Calculated properties

formula	system	theory	remark	result
a free-standing (111) film of 5 cation layers cut from monoclinic (P21/c) HfO2	with 1 × (O replaced by 2 F) on each face per 49 Å² cell	r2SCAN+rVV10	the same calculation in HSE06 missed its lab check; the k-mesh can miss a band edge	ionization energy (IE) from the bulk VBM to the mean vacuum level of the two faces 8.04 eV
unsupported 5-cation-layer ZrO2 (111) slab cleaved from the monoclinic P21/c phase	1 O replaced by 2 F apiece on each surface per 49 Å² cell	one-shot HSE06 on r2SCAN+rVV10 orbitals and geometries	this method missed its lab check; the k-mesh can miss a band edge	ionization energy (IE) from the bulk VBM to the mean vacuum level of the two faces 8.65 eV
vacuum-separated Hf0.5Zr0.5O2 (011) slab containing 8 cation planes and constructed from the non-centrosymmetric orthorhombic structure (space group Pca2_1)	polar axis c, Hf and Zr in alternate planes, at -1.5% biaxial strain, bare, faces named by its polarization as cut	HSE06 on r2SCAN+rVV10 geometries	not checked against measurements; the film left that phase as it relaxed, and what it became depends on the search; the k-mesh can miss a band edge	surface ionization energy at the positive end of the polarization 6.76 eV; ionization energy (IE) at the face with negative polarization charge 6.76 eV; χ (P⁺ surface) 1.62 eV; E_vac − E_CBM at the negative polar face 1.62 eV; theoretical energy gap (counting any surface states) 5.1 eV
free-standing (01-11) film of 6 cation layers cut from hexagonal (P-3m1) La2O3	2×1 slab supercell, top and bottom each binding 5 H2O per 55 Å² cell, (hkl) in the 3.9 × 3.9 × 6.1 Å setting	one-shot HSE06 on r2SCAN+rVV10 orbitals and geometries	this method missed its lab check; sensitive to the arrangement of H; the k-mesh can miss a band edge	ionization energy (IE) from the bulk VBM to the mean vacuum level of the two faces 6.60 eV
a free-standing (100) film of 6 cation layers cut from rock salt (Fm-3m) MgO	bare	r2SCAN+rVV10	the same calculation in HSE06 missed its lab check; the k-mesh can miss a band edge	ionization energy (IE) from the bulk VBM to the mean vacuum level of the two faces 5.46 eV